{"compound": "ScCoFeGe₂", "space_group": "I-4m2, no. 119", "system": "(100) surface, 7.7 Å film", "method": "PBEsol", "remark": "doubtful", "calculated band gap [eV]": 0.00}
{"compound": "Na₅HF₄", "space_group": "C2/m, no. 12", "method": "r2SCAN", "formation energy [eV/atom]": -2.45}
{"compound": "Rh₃Sn₄", "space_group": "C2/m, no. 12", "system": "(100) surface, 6.3 Å film", "method": "r2SCAN", "mean distance to the nearest neighbour [Å]": 2.612, "distance between the film's outermost nuclei [Å]": 4.857, "shortest distance between two atoms [Å]": 2.577}
{"compound": "Y2Zn5Si", "space_group": "P21/m", "system": "neutral O interstitial, 32-atom cell, from the pure elements", "method": "PBEsol", "formation energy [eV]": -3.42}
{"compound": "SrVCoP₂", "space_group": "I-4m2, no. 119", "system": "(100) surface, 7.6 Å film", "method": "PBEsol", "mean distance to the nearest neighbour [Å]": 2.406, "distance between the film's outermost nuclei [Å]": 5.868, "shortest distance between two atoms [Å]": 2.139}
{"compound": "D024 TiPt₃", "system": "La at the Ti position (site 2 of 2), 1 in 8", "method": "HSE06", "substitution energy [eV]": 0.97}
{"compound": "Ga4PAs3", "space_group": "P3m1", "system": "neutral As vacancy (site 2 of 6), 48-atom cell, from the pure elements", "method": "HSE06", "remark": "doubtful: it includes the strain energy of another functional's geometry", "formation energy [eV]": 3.85}
{"compound": "MgScPdNi", "space_group": "F-43m", "method": "r2SCAN", "density of states within about 0.4 eV of the Fermi level [states/eV per atom]": 0.591}